Simulation summary

## Si(100)-(2×1):H,OH (one of each per dimer, OH at the same end of every dimer in a row), band of the antisymmetric Mo-O stretch of O bonded to Mo (one mode per cell) at the reacting site after the step O-H* + MoO2Cl2 → O-MoO2Cl* + HCl, slab model with a cell area of 1.2 nm²
GGA-PBEsol results
remark: the product may have lower forms
harmonic vibrational frequency: 961 cm⁻¹